First-principles data

According to rev-vdW-DF2//r2SCAN+rVV10, HfCl4 adsorbed on methylated a-SiO2 (SiOCH model) with 2.8 Si-CH3 and 1.4 OH per nm² (slab cell with a surface area of 1.45 nm²) (remark: not checked against measurements; one patch of a glass that a learned potential made; the slab may have a lower form) has a non-dissociative adsorption energy (negative if bound) of -0.80 eV.